Calculated properties

According to rev-vdW-DF2, adsorbed Hf(NH)I on Hf/N-terminated HfN(100) (remark: the program warned about an electronic state) has a net QTAIM charge on the adsorbate of -0.57 e, a ΔWF on adsorption, 1.03 nm² per adsorbate of 0.57 eV and a highest harmonic vibrational frequency of the adsorbate of 3443 cm-1. According to r²SCAN+rVV10, atomic N adsorbed on bare W(110) (coverage 0.88 per nm²) has a net atoms-in-molecules (Bader) charge on the adsorbate of -1.35 e, an adsorption-induced work function change of 0.02 eV and an adsorbate spin magnetic moment from Hirshfeld partitioning (absolute value) of 0.00 μ_B. At the r²SCAN+rVV10 level, HNMe2 adsorbed on Si(100)-(2×1), with one F on each dimer atom (molecular adsorption, coverage 0.85 nm⁻²) shows a net atoms-in-molecules (Bader) charge on the adsorbate of 0.07 e and a shift in the local vacuum level above the surface upon adsorption of -0.76 eV. According to r²SCAN+rVV10, Al(tBu)3 adsorbed on hydroxylated α-Al2O3(0001), with 15.3 bridging OH per nm² (molecular adsorption, coverage 0.73 nm⁻²) (remark: a bond of the surface opens) has a net atoms-in-molecules (Bader) charge on the adsorbate of 0.01 e and a shift in the local vacuum level above the surface upon adsorption of 1.60 eV. At the rev-vdW-DF2 level, CH2C(O)CHC(CH2)O* on Ru(0001) shows a net QTAIM charge on the adsorbate of -1.08 e, a ΔWF on adsorption, 1.02 nm² per adsorbate of -0.38 eV and a highest harmonic vibrational frequency of the adsorbate of 3098 cm-1. At the rev-vdW-DF2 level, adsorbed C2H5 on Al/Co-terminated CoAl(110) shows a net QTAIM charge on the adsorbate of -0.59 e, a ΔWF on adsorption, 0.91 nm² per adsorbate of -0.50 eV and a highest harmonic vibrational frequency of the adsorbate of 2986 cm-1. At the rev-vdW-DF2 level, O-precovered Ir(111) (9.7 O per nm²) with adsorbed H2O (slab area 1.03 × 10⁻¹⁴ cm² per cell) (remark: the layer rearranges into a higher form than its reference, and a lower one may exist; the search may have missed a lower arrangement of the layer) shows a net QTAIM charge on the adsorbate of 0.14 e, a work function change upon adsorption, ΔΦ of -0.59 eV and a highest harmonic vibrational frequency of the adsorbate of 3605 cm-1. At the rev-vdW-DF2 level, TiBr2 adsorbed on Si-terminated C54-TiSi2(111) shows a net QTAIM charge on the adsorbate of 0.23 e, a ΔWF on adsorption, 1.36 nm² per adsorbate of 0.38 eV and a highest harmonic vibrational frequency of the adsorbate of 313 cm-1. At the rev-vdW-DF2 level, Ni(CH3N(CH2)CH2CH(CH3)O)(dmap) adsorbed on Ni-terminated δ-Ni2Si(100) (axes b < a < c) (dmap: 1-dimethylamino-2-propoxide) shows a net QTAIM charge on the adsorbate of -1.35 e, a ΔWF on adsorption, 1.57 nm² per adsorbate of -1.61 eV and a highest harmonic vibrational frequency of the adsorbate of 3059 cm-1. At the r²SCAN+rVV10 level, BCl3 on dehydrated amorphous SiO2 with strained, exposed Si and 1.4 free OH/nm² (molecular adsorption, coverage 0.69 nm⁻²) (remark: one small patch, and a learned potential made the glass; the surface is metastable, as it has a lower form; at best metastable, as a reacted form is lower in r2SCAN+rVV10) shows a net atoms-in-molecules (Bader) charge on the adsorbate of -0.03 e and a shift in the local vacuum level above the surface upon adsorption of 0.33 eV. According to rev-vdW-DF2, CHCHCHCHC adsorbed on Rh(111) has a net QTAIM charge on the adsorbate of -0.48 e, a ΔWF on adsorption, 1.01 nm² per adsorbate of -0.74 eV and a highest harmonic vibrational frequency of the adsorbate of 3064 cm-1. According to rev-vdW-DF2, NbH3Cp adsorbed on Si-terminated NbSi2(10-12) (remark: the surface itself rearranges) has a net QTAIM charge on the adsorbate of -0.40 e, a ΔWF on adsorption, 1.53 nm² per adsorbate of -0.69 eV and a highest harmonic vibrational frequency of the adsorbate of 3159 cm-1. At the rev-vdW-DF2 level, adsorbed Ni(CH3C(O)CHC(CH2)O) fragment on the Si-terminated (111) facet of NiSi2 shows a net QTAIM charge on the adsorbate of -1.82 e, a ΔWF on adsorption, 1.15 nm² per adsorbate of -0.33 eV and a highest harmonic vibrational frequency of the adsorbate of 3139 cm-1. At the rev-vdW-DF2 level, Al(CH3)Cp adsorbed on Al-terminated RuAl(100) shows a net QTAIM charge on the adsorbate of -1.08 e, a ΔWF on adsorption, 1.07 nm² per adsorbate of 0.06 eV and a highest harmonic vibrational frequency of the adsorbate of 3072 cm-1. According to rev-vdW-DF2, cyclo[CH2CH2CH2CH2CH2CH]* on Mo(110) has a net QTAIM charge on the adsorbate of -0.45 e, a ΔWF on adsorption, 1.12 nm² per adsorbate of -0.69 eV and a highest harmonic vibrational frequency of the adsorbate of 2971 cm-1. At the r²SCAN+rVV10 level, Si2H6 adsorbate on the clean (0001) surface of cobalt (molecular adsorption, coverage 1.19 nm⁻²) (remark: partly dissociated, with a bond stretched by over 18%; at best metastable, as a reacted form is lower in r2SCAN+rVV10; some Bader basins are ill defined) shows a net atoms-in-molecules (Bader) charge on the adsorbate of -0.04 e.